LAK on r2SCAN geometries run on amorphous InZnO_x (In/Zn = 1/2), O vacancy holding two H (charge +1; as two H on metals; the missing O was bonded to 1 In and 3 Zn; nearest metals Zn at 1.7 Å, In at 1.9 Å, Zn at 2.2 Å, Zn at 2.7 Å and In at 3.2 Å) (remark: not checked against measurements; a learned potential made the glass; this form is never the stable one in HSE06) finished: RMS field spread σ_B of the whole In, Ga and H EPR hyperfine pattern about its center of gravity = 21.7 mT, square root of the second central moment of the full EPR spectrum due to In, Ga and H hyperfine interactions without the nucleus contributing most = 12.1 mT, normalized participation ratio of the spin density (~160-atom cell) = 0.079
(RPA+rSE)@PBEsol//r2SCAN+rVV10 run on initially clean α-Al2O3(0001) surface with 7.3 O atoms per nm² each replaced by 2 Cl, reaction O(surface) + 2 HCl(g) → 2 Cl(surface) + H2O(g), A = 1.37 nm² per surface cell (remark: not checked against measurements; a rebuilt layer, which a real surface needn't reach) finished: mean differential reaction energy over the range from zero to this coverage = -0.37 eV
r2SCAN+rVV10 run on bare GaSb(110) with adsorbed AlMe2Cl, molecular adsorption, coverage 0.63 nm⁻² finished: deformation energy of the surface = 0.27 eV, adsorbate distortion energy = 0.66 eV, interaction energy of the deformed adsorbate and surface = -2.31 eV, E_ads,nl (nonlocal dispersion part of the adsorption energy) = -0.34 eV
harmonic transition-state theory on RPBE//rev-vdW-DF2 run on the reaction SiICH2CHCH2* → SiCH2CHCH2* + I* on Ni-terminated δ-Ni2Si(100) (axes b < a < c) finished: decadic logarithm of the forward rate coefficient in s⁻¹ at 200 °C = 11.9, decadic logarithm of the forward rate coefficient in s⁻¹ at 300 °C = 12.0, decadic logarithm of the forward rate coefficient in s⁻¹ at 400 °C = 12.1, log10 of the site-normalized backward rate constant in s⁻¹ at unit coverages, 300 °C = 6.9
optB86b-vdW run on 6-layer stack of BN in Ab Bc Ab Bc Ab Bc stacking, stacking notation starts at the bottom, capitals mark anions (remark: not checked against measurements) finished: average electrostatic potential at the atoms of layer 2 relative to those of layer 1 (layers numbered from the bottom) = 157.0 mV, average electrostatic potential at the atoms of layer 3 relative to those of layer 2 (layers numbered from the bottom) = -133.2 mV, average electrostatic potential at the atoms of layer 4 relative to those of layer 3 (layers numbered from the bottom) = 134.6 mV, average electrostatic potential at the atoms of layer 5 relative to those of layer 4 (layers numbered from the bottom) = -135.6 mV, average electrostatic potential at the atoms of layer 6 relative to those of layer 5 (layers numbered from the bottom) = 112.5 mV
transition-state theory on r2SCAN+rVV10 run on organosilicate glass (SiCOH) with CH2 as a quarter of its bridges (modelled as Si32C16O48H32), reaction Si-C + NH3 → Si-NH2 + H-C of one molecule with one Si-C bond, at one 1.84 Å bond picked for a low product, with the attacked Si bonded to 3 O and 1 C, and the leaving C to 2 H and 2 Si at angles of 106°, 111° and 117° to the bond (remark: not checked against measurements; the glass is a bond-switching model; no tunnelling or back reaction) finished: log10(A/s⁻¹) at 900 °C (ZPE term included in A) = 10.8
harmonic transition-state theory on rev-vdW-DF2 run on Ru(acac)2* → Ru(CH3C(O)CHC(CH2)O)(acac)* + H* on Ru(10-15), acac: acetylacetonate (remark: this method missed its lab check on barriers) finished: decadic logarithm of the forward rate coefficient in s⁻¹ at 200 °C = 10.2, decadic logarithm of the forward rate coefficient in s⁻¹ at 300 °C = 10.5, decadic logarithm of the forward rate coefficient in s⁻¹ at 400 °C = 10.8, log10 of the site-normalized backward rate constant in s⁻¹ at unit coverages, 300 °C = 4.0
ωB97X-D3(BJ) run on gas-phase reaction HCl + SiH(NH2)3 → H2 + SiCl(NH2)3, second reactant: a molecular model of a hydride on nitride; surface modeled: silicon nitride finished: entropy of activation at 298 K and 1 bar (singlet pathway, from separated reactants) = -151.5 J/(mol K), ZPE(TS) − ΣZPE(isolated reactants) for the singlet path = 6.1 kJ/mol
HSE06 run on Sc,Nb-codoped polar orthorhombic ZrO2 (Pca2₁) with 6.25% Sc and 6.25% Nb on the cation sites, σ = 0, single SQS configuration, Zr28Sc2Nb2O64 (remark: not checked against measurements) finished: calculated E_gap (counting any defect levels) = 4.8 eV
HSE06 on r2SCAN geometries run on gallium nitride (#216), Y_Ga at the (111) intrinsic stacking fault, defect charge of 0 (remark: not checked against measurements) finished: E_seg at the site nearest the fault plane, negative for binding = -0.142 eV
ωB97M-V//ωB97X-D3(BJ) run on gas-phase dissociation SnCl3(OMe) → SnCl2(OMe) + Cl (remark: not checked against measurements) finished: bond dissociation energy (BDE) at 0 K = 3.59 eV
r2SCAN+rVV10 run on pseudomorphic Ag film on the bare TiN(100) surface, θ = 3 ML finished: WF = 4.06 eV, d_min(first layer–N_sub) = 2.34 Å, net atomic charge from Bader analysis, per first-layer atom = -0.05 e, layer-resolved Hirshfeld spin moment per atom of the top layer, absolute value = 0.00 Bohr magnetons, first moment of the top layer's d-projected DOS relative to E_F = -4.32 eV
ωB97X-D3(BJ) run on gaseous TiCl4(CO), name: carbonyltetrachlorotitanium finished: energy of zero-point vibrations = 0.346 eV, smallest harmonic wavenumber = 47 1/cm, highest ν_harm = 2277 1/cm
optB86b-vdW on r2SCAN geometries run on tantalum hemicarbide (#164), Ni diffusion via vacancies, occupying the Ta lattice site, associated with a missing Ta atom (remark: the same calculation in r2SCAN missed its lab check) finished: E_a for diffusion at constant c_v = 2.37 eV
B3LYP-D4/C-PCM run on third transition state in the aqueous cleavage of the Si-N bond of Si(OH)3-N(SiH3)2 (a cluster model of silicon nitride) by F⁻ with NH4⁺, 3 further explicit waters, etchant at 1 mol/L, its parts already together, associative path; at this point: Si-N breaks and H transfer finished: Si(central)–N(leaving) bond length = 2.382 Å, imaginary frequency magnitude = 201 1/cm
rev-vdW-DF2 run on elementary step CH3OH* → CH2OH* + H* on CO-covered Rh(111) with 9.9 preadsorbed CO per nm², lateral cell area: 1.01 nm² (remark: the barrier may be too high, as the path starts above the reactants' lowest state) finished: C-H bond length in the transition state (breaking bond) = 1.77 Å, magnitude of the imaginary vibrational wavenumber at the saddle point, slab kept rigid = 778 1/cm, net Bader charge of the adsorbate at the transition state = 0.41 e, zero-point energy contribution to the forward activation barrier = -0.17 eV